Formula	Symmetry	Case	Functional	Remark	Result
MoCl2* → MoCl* + Cl* on Mo(321)	-	-	RPBE//rev-vdW-DF2	-	forward activation barrier from the adsorbed reactant 0.14 eV
a-SiO2 slab with 4.1 surface OH per nm²	-	reaction O-H* + Ru(cymene)(chd) → O-Ru(cymene)(chd·H)* (Ru(cymene)(chd) = (1,3-cyclohexadiene)(p-cymene)ruthenium) at a full inhibitor layer of (dimethylamino)trimethylsilane (bound by SiMe3(NMe2) + H* → SiC3H9* + C2H7N; 2.8 per nm²), less one molecule per cell,, 1.45 nm² cell	r²SCAN+rVV10	an unconfirmed saddle; one patch of a glass that a learned potential made; the slab has a lower form	atoms-in-molecules (AIM) charge of the reacting O atom at the transition state -1.58 e; atoms-in-molecules (AIM) charge of the reacting H atom at the transition state 0.07 e; atoms-in-molecules (AIM) charge of the reacting Ru atom at the transition state 0.82 e; atoms-in-molecules (AIM) charge of the reacting C atom at the transition state -0.01 e
2,2,6,6-tetramethyl-3,5-heptanedione (enol) adsorbed on Ru(0001), with a full layer of H in fcc hollows	-	coverage 0.63 per nm², intact	r²SCAN+rVV10	-	shortest nonbonded H···Ru distance between adsorbate H and surface Ru 3.04 Å
amorphous InGaZnO4 with 6.9 OH per nm²	-	reaction O-H* + Ru(EtCp)2 → O-Ru(EtCp)* + EtCpH (Ru(EtCp)2 = bis(ethylcyclopentadienyl)ruthenium) at a full inhibitor layer of (dimethylamino)trimethylsilane (bound by SiMe3(NMe2) + H* → SiC3H9* + C2H7N; 3.4 per nm²), 1.16 nm² cell, gas at 10 Pa	transition-state theory on optB88-vdW//r²SCAN+rVV10	not checked against measurements; crowded by its periodic images; from a constrained structure, not a true saddle; one patch of a glass that a learned potential made; the final products' energy is unknown; the slab has a lower form; with estimated vibrations	log10 of the net turnover frequency in s⁻¹ at 150 °C, neglecting competing reactions -51.7; log10 of the net turnover frequency in s⁻¹ at 250 °C, neglecting competing reactions -42.1; log10 of the net turnover frequency in s⁻¹ at 350 °C, neglecting competing reactions -35.6
polar Pca2₁ phase of HfO2 with 6.25 cat.% Al and 6.25 cat.% Nb	-	stress-free, one quasi-random Hf28Al2Nb2O64 cell, lowest unconstrained path found for polarization reversal in 32 formula units	PBEsol	not checked against measurements	ferroelectric switching barrier 36.9 meV per formula unit
a-In2O3	-	O atom (bonded to 4 In; 2.79 Å from the defect) at an O vacancy holding two H (charge 0; as two H on metals; the missing O was bonded to 4 In; nearest metals In at 2.1 Å, In at 2.4 Å, In at 2.7 Å, In at 2.8 Å and In at 3.5 Å)	r2SCAN	such values missed their lab check; a learned potential made the glass; includes a lasting rearrangement of the glass; the sign means little, as η is near 1	¹⁷O C_Q 2.70 MHz; electric field gradient asymmetry parameter 0.94
isolated Ag adatom on Cu(111)	-	-	PBEsol	the same calculation in r2SCAN+rVV10 missed its lab check on barriers	E_d (hopping, easiest direction) 0.044 eV
slab model of the monoclinic HfO2 (-111) surface (P21/c, free-standing, 8 cation layers)	-	in-plane lattice relaxed, with areas as cut, bare	r²SCAN+rVV10	not checked against measurements	⟨d_M–O⟩ for surface μ_2-O 1.97 Å; avg. Bader charge of surface O (CN = 2) -1.21 e; ⟨d_M–O⟩ for surface μ_3-O 2.13 Å; avg. Bader charge of surface O (CN = 3) -1.33 e; ⟨d_M–O⟩ for surface μ_4-O 2.18 Å; avg. Bader charge of surface O (CN = 4) -1.35 e
hydrogen interstitial (H_i) in amorphous In-Ga oxide with In:Ga = 2:1	-	charge -1, with H bonded to Ga at 1.56 Å, In at 2.09 Å, and 2.45 Å from the nearest O	r2SCAN	a learned potential made the glass; this method's wavenumbers just missed their lab check	frequency of the highest harmonic H mode 1994 cm⁻¹; Bader charge of H -0.45 e
isolated Ni atom on defective free-standing ML 1T-PtSe2 (one V_Se, upper Se sublayer)	-	where it lands from above, in a periodic sheet of 47 atoms	HSE06+rVV10 on r²SCAN+rVV10 geometries	-	HOMO energy relative to the vacuum level on the atom's side -5.98 eV; lowest unoccupied level relative to vacuum on the atom side -4.38 eV
amorphous In-Ga-Zn oxide (In:Ga:Zn = 3:2:1)	-	In atom (bonded to 6 O; 2.94 Å from the defect) at an O vacancy holding two H (charge +2; as one H on metal and a hydroxyl; the missing O was bonded to 2 In, 1 Ga and 1 Zn; nearest metals Ga at 1.9 Å, Zn at 2.4 Å, In at 2.7 Å, In at 3.0 Å and In at 3.7 Å)	LAK on r²SCAN geometries	such values missed their lab check, which had only other elements; a learned potential made the glass	¹¹⁵In quadrupolar coupling constant C_Q 171 MHz
gaseous SiCl3CHSiCl3	-	-	ωB97M-V//ωB97X-D3(BJ)	not checked against measurements	EA (adiabatic) 3.50 eV
rearranged form of bare β-Ga2O3(010), after replacing 5.1 O per nm² by S	-	1.37 nm² cell	r²SCAN+rVV10	-	n_bb,broken per simulation cell 0.0
N_S defect in a free-standing 1T-ZrS2 monolayer	-	-	HSE06	depends on the cell's size; one charge is never the lowest in HSE06 (negative U); such values missed their lab check	(0/+) thermodynamic transition level above the valence band edge 0.54 eV; (0/+) thermodynamic transition level below the conduction band edge 1.51 eV; CTL (+1/0) w.r.t. vacuum -6.57 eV
bare AlN(10-10) surface	-	surface Al atom (bonded to 3 N, and to Cl of the adsorbate; level with the adsorbate-free surface's top heavy atom; Al-N 1.79 to 1.92 Å, Al-adsorbate Cl 2.51 Å) beside reacted AlCl3 (split into AlCl2 (on Al and N) and Cl (on Al)), coverage 1.08 per nm²	HSE06 ΔSCF on r²SCAN+rVV10 geometries	its lab check passed, but had no case like this; its calibration, in a metal, may not carry over; other products may be lower	Al 2p3/2 binding energy (referenced to the vacuum level of the adsorbate-free surface, calibrated to one measured line) 78.19 eV
gas-phase reaction Sn(NMe2)2 → Sn(NMe2) + NMe2	-	-	a collision-limit estimate on ωB97M-V//PBE0-D3(BJ)	not checked against measurements	upper-limit estimate of log10(k_∞ / s⁻¹) at T = 200 °C -7.8; upper-limit estimate of log10(k_∞ / s⁻¹) at T = 300 °C -3.1; upper-limit estimate of log10(k_∞ / s⁻¹) at T = 400 °C 0.2
CoSi	P213	carbon at an interstitial site (C_i), another low site, C next to 3 Co and 3 Si, 1.77 Å from the nearest ideal Si site	r²SCAN+rVV10 on rescaled r²SCAN geometries	not checked against measurements	ZPE-uncorrected site energy measured from the r2SCAN-preferred carbon site (coordination of 2 Si and 3 Co) 0.05 eV
crystalline Si3Ge (P-4m2) with 3.8×10²⁰ cm⁻³ of Ga impurities at 1.04% Si-site occupancy	-	ordered alloy, periodic array of neutral dopants, site beside 2 Si and 2 Ge, at the undoped r2SCAN lattice, site symmetry mm2, no spin-orbit coupling	LAK on r²SCAN geometries	the same calculation in HSE06 missed its lab check; another form is close in energy, and other methods may prefer it	optical effective mass of holes m*_opt 0.352 mₑ; unscreened free-carrier plasma energy 1.21 eV
aqueous conversion of [TaO(OH)3(H2O)2] and C4H6O6 into [Ta(C4H4O6)(OH)3(H2O)] with elimination of 2 H2O	-	ligand, in any protonation state: L-tartrate	PBE0-D3(BJ)/SMD//B3LYP-D4 with no outer waters	not checked against measurements, and ωB97M-V/SMD's mean absolute error on binding constants is 8.1 log units	decimal logarithm of the equilibrium constant K at 25 °C 12.9
Al,Ta:HfO2, orthorhombic Pbcn, 6.25% Al + 6.25% Ta on cation sites	-	stress-free, one quasi-random Hf28Al2Ta2O64 cell	r²SCAN+rVV10	-	effective coordination of O atoms 2.9; d_mean(O), bond length 2.061 Å
reaction Al(C2H5)(acac)* → Al(C2H5)* + acac* on Al-terminated θ-CuAl2(001)	-	acac: acetylacetonate	harmonic transition-state theory on r²SCAN+rVV10//rev-vdW-DF2	the same calculation in rev-vdW-DF2 missed its lab check on barriers; the surface itself rearranges; DFT didn't follow the whole path	log10 of the reverse reaction rate per site in s⁻¹ at unit coverages and 300 °C 7.3
amorphous Al2O3 between Mo(110) electrodes with 6.2 more O per nm²	-	Al atom (bonded to 5 O at 1.77 to 1.97 Å; 5.0 Å into the amorphous Al2O3 from the electrode's outer plane) in a stack	r²SCAN ΔSCF	atoms' shifts narrowly missed their lab check; one small model of the interface; the stack has a lower, rebuilt form; the shift's zero is unsure by a few tenths of an eV; the frozen core made Al's shifts 12% off in test molecules	Al 2p peak shift toward higher binding energy from the average position in a-Al2O3 at 3 to 5.5 Å from the metal surface 0.40 eV
interstitial-type O defect near the boundary of non-crystalline Al2O3 on non-crystalline InGa3Zn2O8	-	6.4 Å into the amorphous InGa3Zn2O8 from interface 2, bonded to 1 O at charge +2, bonded to 1 Ga + 2 In + 1 Zn at charge -2	HSE06	one site in one model; the defect moves or rebonds away from this site; this method missed its lab check; includes rebonding	unrelaxed trap level (+1 → 0, initial-state geometry) above the valence band top of amorphous InGa3Zn2O8 3.63 eV; energy gained by relaxing the defect in charge state 0 from the geometry of charge state +1 2.49 eV; mass-weighted displacement ΔQ between charge states +1 and 0 17.4 amu^½ Å
wurtzite BeO	P63mc	vacancy on Be's site, charge -2, no free-carrier scattering, 1e20 defects/cm³, averaged over directions	HSE06 (partly with r²SCAN force constants) + T-matrix and Boltzmann transport	the same calculation in r2SCAN missed its lab check on dopants that give free carriers; the defect's scattering is probably a little low; a lower structure may have been missed; this charge state may not be the stable one	lattice thermal conductivity at 300 K with a boundary scattering length of 20 nm 43.4 W/m-K; lattice thermal conductivity at 300 K with a boundary scattering length of 100 nm 92.2 W/m-K; lattice thermal conductivity at 300 K with a boundary scattering length of 1000 nm 150 W/m-K